DFT results

We ran r2SCAN on rhombohedral Zr$_3$TaCo$_8$ (space group R3m) and found that its shear modulus is 77.7 GPa, its Young's modulus is 204 GPa, its Poisson ratio is 0.31, its density is 9.38 g/cm³, its hydrostatic bulk modulus is 181 GPa and its universal anisotropy index is 0.20.
We ran r2SCAN on tetragonal CeNi$_9$In$_2$ (space group P4/mbm) and found that its shear modulus is 69.5 GPa, its Young's modulus is 182 GPa, its Poisson ratio is 0.31, its density is 9.22 g/cm³, its hydrostatic bulk modulus is 157 GPa and its universal anisotropy index is 0.18.
When monoclinic Fe$_3$O$_2$(BO$_3$) (space group P2/m) is calculated with r2SCAN+U, the shear modulus is 62.4 GPa, the Young's modulus is 167 GPa, the Poisson ratio is 0.34, the density is 4.75 g/cm³, the hydrostatic bulk modulus is 173 GPa and the universal anisotropy index is 1.1. Experiment gives Fe3O2(BO3) (paigeite, Pbam) a density of 4.7 g/cm³.
We ran r2SCAN+U on rhombohedral CoTi$_4$(PO$_4$)$_6$ (space group R$\bar{3}$) and found that its shear modulus is 57.9 GPa, its Young's modulus is 149 GPa, its Poisson ratio is 0.29, its density is 3.11 g/cm³, its hydrostatic bulk modulus is 113 GPa and its universal anisotropy index is 0.36.
We ran r2SCAN on monoclinic SrAg$_2$PdF$_6$ (space group P2$_1$/c) and found that its shear modulus is 13.9 GPa, its Young's modulus is 38.1 GPa, its Poisson ratio is 0.37, its density is 5.64 g/cm³, its hydrostatic bulk modulus is 45.2 GPa and its universal anisotropy index is 1.4.
We ran r2SCAN+rVV10 on triclinic C$_7$H$_8$N$_6$O$_2$S (space group P$\bar{1}$) and found that its shear modulus is 7.3 GPa, its Young's modulus is 19.1 GPa, its Poisson ratio is 0.31, its density is 1.69 g/cm³, its hydrostatic bulk modulus is 13.8 GPa and its universal anisotropy index is 4.9.
When huntite-type YFe$_3$(BO$_3$)$_4$ (space group R32) is calculated with r2SCAN+U, the shear modulus is 60.9 GPa, the Young's modulus is 164 GPa, the Poisson ratio is 0.35, the density is 4.09 g/cm³, the hydrostatic bulk modulus is 174 GPa and the universal anisotropy index is 1.7.
When orthorhombic Ca$_2$MgAs$_2$ (space group Cmc2$_1$) is calculated with r2SCAN+rVV10, the shear modulus is 31.7 GPa, the Young's modulus is 78.1 GPa, the Poisson ratio is 0.23, the density is 3.38 g/cm³, the hydrostatic bulk modulus is 46.5 GPa and the universal anisotropy index is 0.59.